Crystal	Space group	Case	Method	Remark	Result
Al10 Co2 Cu2 Ir1	P4mm, #99	+1% biaxial strain parallel to (001)	DFT-LDA	-	electronic density of states near the Fermi level (within about 0.4 eV) 0.445 states/eV per atom
Nb5 P6	P6<sub>3</sub>/mcm, #193	-	GGA-PBEsol	-	electronic density of states near the Fermi level (within about 0.4 eV) 0.451 states/eV per atom
Au2 H8 Si1 Zn1	P3m1, #156	-	PBE+D3(BJ)	doubtful	electronic density of states near the Fermi level (within about 0.4 eV) 0.145 states/eV per atom
Au2In3Al	Cmmm	-	GGA-PBE	doubtful	electronic density of states near the Fermi level (within about 0.4 eV) 0.297 states/eV per atom
AuCuSn2	P3m1	-	r2SCAN+D3(BJ)	-	electronic density of states near the Fermi level (within about 0.4 eV) 0.315 states/eV per atom
Mo1 Re1 Te4	C2/m, #12	+1.2% [010] uniaxial strain	rev-vdW-DF2	-	electronic density of states near the Fermi level (within about 0.4 eV) 0.408 states/eV per atom; longitudinal stress in uniaxial tension (+) or compression (−) 0.920 GPa
RuCo2NiSi8	Cm	-1% uniaxial strain along [001]	GGA-PBEsol	-	electronic density of states near the Fermi level (within about 0.4 eV) 0.346 states/eV per atom; strain energy 0.626 meV per atom; longitudinal stress in uniaxial tension (+) or compression (−) -1.609 GPa
Ag5 In3 O4	C2/m, #12	P = 5 GPa	r²SCAN	-	electronic density of states near the Fermi level (within about 0.4 eV) 0.236 states/eV per atom
Mo3 Te8 Zr1	Pm, #6	-1.2% [001] uniaxial strain	r²SCAN	-	electronic density of states near the Fermi level (within about 0.4 eV) 0.472 states/eV per atom
Nb1 O8 Ti1 V2	Cmmm, #65	-1% biaxial strain parallel to (001)	GGA-PBEsol	-	electronic density of states near the Fermi level (within about 0.4 eV) 0.455 states/eV per atom; electron spin polarization in an energy window around E<sub>F</sub> 86.74 %; max. atomic spin moment m<sub>s</sub> 1.296 μB; strain energy 2.775 meV per atom; average in-plane stress (σ<sub>xx</sub> + σ<sub>yy</sub>)/2 (tensile > 0) -4.032 GPa
Co3 Ge1 Ni1 Si1	Pm, #6	-	DFT-LDA	-	electronic density of states near the Fermi level (within about 0.4 eV) 0.978 states/eV per atom; electron spin polarization in an energy window around E<sub>F</sub> -12.45 %; max. atomic spin moment m<sub>s</sub> 0.369 μB
HfMo2SnS8	C2/m	-	WC	-	electronic density of states near the Fermi level (within about 0.4 eV) 0.512 states/eV per atom
B5 N8 Sb3	P3m1, #156	-	revTPSS	-	electronic density of states near the Fermi level (within about 0.4 eV) 0.095 states/eV per atom
Co1 Mo2 Ni1 P2	P-62m, #189	P = 6 GPa	GGA-PBEsol	-	electronic density of states near the Fermi level (within about 0.4 eV) 0.616 states/eV per atom
Cu1 O6 Sn5	P4mm, #99	P = 4 GPa	PBE+D3(BJ)	-	electronic density of states near the Fermi level (within about 0.4 eV) 0.152 states/eV per atom
Se4 Ta1 W1	P-3m1, #164	+1% biaxial strain parallel to (0001)	r2SCAN+D3(BJ)	-	electronic density of states near the Fermi level (within about 0.4 eV) 0.342 states/eV per atom; strain energy 2.997 meV per atom; average in-plane stress (σ<sub>xx</sub> + σ<sub>yy</sub>)/2 (tensile > 0) 2.256 GPa
Bi2 Ga2 Ge1 Te7	P-3m1, #164	-	DFT-LDA	-	electronic density of states near the Fermi level (within about 0.4 eV) 0.369 states/eV per atom
B2 La4 N5	C2/m, #12	+1.6% [100] uniaxial strain	WC	-	electronic density of states near the Fermi level (within about 0.4 eV) 0.144 states/eV per atom
Bi1 Zn1	Pbca, #61	+4.5% biaxial strain parallel to (001)	r²SCAN	-	electronic density of states near the Fermi level (within about 0.4 eV) 0.133 states/eV per atom
Ir3Ge7-type molybdenum antimonide	-	uniaxial [111] strain of +1.5%, laterally clamped	r²SCAN	-	electronic density of states near the Fermi level (within about 0.4 eV) 0.817 states/eV per atom; strain energy 3.004 meV per atom; longitudinal stress in uniaxial tension (+) or compression (−) 2.965 GPa
Mo2 Re1 S8 W1	P3m1, #156	-0.5% biaxial strain parallel to (0001)	PBE+D3(BJ)	-	electronic density of states near the Fermi level (within about 0.4 eV) 0.252 states/eV per atom; max. atomic spin moment m<sub>s</sub> 0.000 μB; strain energy 0.557 meV per atom; average in-plane stress (σ<sub>xx</sub> + σ<sub>yy</sub>)/2 (tensile > 0) -0.987 GPa
Co3 Ni2 Si10	C2/m, #12	strained +2.25% in shear between [010] and [001]	r²SCAN	-	electronic density of states near the Fermi level (within about 0.4 eV) 0.193 states/eV per atom
Mo3 Se4 Te4 V1	Cm, #8	-	rev-vdW-DF2	-	electronic density of states near the Fermi level (within about 0.4 eV) 0.464 states/eV per atom
Al2 C4 Ti3 W3	P-3m1, #164	-	PW91	-	electronic density of states near the Fermi level (within about 0.4 eV) 0.361 states/eV per atom
NiSb	Cmcm	-	LAK	-	electronic density of states near the Fermi level (within about 0.4 eV) 0.442 states/eV per atom
ordered TiW<sub>0.5</sub>Mo<sub>0.5</sub>S<sub>4</sub>	P3m1, #156	strained +2.4% in shear between [1-100] and [11-20]	GFN1-xTB (tight binding)	-	electronic density of states near the Fermi level (within about 0.4 eV) 0.386 states/eV per atom; strain energy 1.614 meV per atom; tangential stress 1.254 GPa
Chevrel-phase LiMo<sub>6</sub>Se<sub>8</sub>	-	-	GFN1-xTB (tight binding)	-	electronic density of states near the Fermi level (within about 0.4 eV) 0.762 states/eV per atom
Al4 C6 Ta3	R-3m, #166	-	TPSS	-	electronic density of states near the Fermi level (within about 0.4 eV) 0.213 states/eV per atom
W3Mo5N8	Cm	+2% biaxial strain in the (001) plane	r²SCAN	-	electronic density of states near the Fermi level (within about 0.4 eV) 0.332 states/eV per atom; strain energy 13.78 meV per atom; average in-plane stress (σ<sub>xx</sub> + σ<sub>yy</sub>)/2 (tensile > 0) 10.65 GPa
Hf1 O8 Ti2 V1	Pmmm, #47	-	GGA-PBE	doubtful: the average over energy may be far from the value at the Fermi level itself, and can even change the other way	electronic density of states near the Fermi level (within about 0.4 eV) 0.246 states/eV per atom
Ti5SnC6	C2/m	-	GGA-PBE	-	electronic density of states near the Fermi level (within about 0.4 eV) 0.214 states/eV per atom
iron germanium sulfide	Fd-3m, #227	-	optB88-vdW	-	electronic density of states near the Fermi level (within about 0.4 eV) 0.473 states/eV per atom